Calculated properties

Formula; Space group; Case; Theory; Remark; Result
H-terminated Si(100)-(2×1) (one H per dimer atom); -; "Zr atom (in C9H17N2Zr; bonded to 2 N and 5 C, and to Si of the surface) of the adsorbed product of the step Si-H* + ZrCp(NMe2)3 → Si-Zr(C5H5)(NMe2)2* + HNMe2, coverage 0.85 × 10¹⁴ cm⁻²"; HSE06 ΔSCF on r2SCAN+rVV10 geometries; "its lab check passed, but had no case like this; its calibration, in a metal, may not carry over; the product may have lower forms; less sure for a transition metal in a compound"; Zr 3d5/2 core ionization energy (relative to the vacuum level of the surface with no adsorbate, calibrated using one experimental peak) 185.13 eV
a shorted capacitor of wurtzite Al0.67Sc0.33N (0001) on Pt(111) and under Nb-ended NbN(111); -; 8 cation planes thick, ordered alloy with zigzag chains of the rarer cation, fcc Pt and rock-salt NbN strained to fit the film, abrupt single-domain model, at the top electrode; RPBE on r2SCAN+rVV10 geometries; "the same calculation in r2SCAN+rVV10 missed its lab check; the top electrode is strained by up to 5.0%; a band edge is near the Fermi level in r2SCAN+rVV10, so carriers may spill into the film; includes any change in the interface's bonding"; electron barrier with polarization pointing away from the electrode minus that with it pointing toward the electrode 0.96 eV
monoclinic HfO2; P21/c; Te on O's site, charge -1, spin 1/2, on the O site with 3 Hf at a mean 2.08 Å, about C1 symmetry, nucleus: Hf with 6 O at 2.10 to 2.24 Å and 1 Te at 2.58 Å, with the most spin; r2SCAN on HSE06 geometries; "hardly checked against measurements for such a metal; the orbital term is left out, and may be large; the isotropic part lacks core polarization"; "¹⁷⁷Hf Fermi contact hyperfine interaction -25.1 MHz; dipolar ¹⁷⁷Hf hyperfine coupling constant T (A∥ = a_iso + 2T) -5.49 MHz"
sinoite (disilicon dinitride oxide); -; vanadium substitutional on Si, total spin moment of 1 μB in the 0 charge state and 2 μB in the -1 charge state; HISS; such values missed their lab check; "E_rel (q = 0, from the q = -1 geometry) 1.03 eV; Huang–Rhys factor in charge state 0, starting from the geometry of charge state -1 16; effective harmonic phonon energy of the q = 0 potential energy curve in the 0/-1 configuration coordinate diagram 56 meV; E_rel (q = -1, from the q = 0 geometry) 1.03 eV; Huang–Rhys factor in charge state -1, starting from the geometry of charge state 0 17; effective harmonic phonon energy of the q = -1 potential energy curve in the 0/-1 configuration coordinate diagram 53 meV"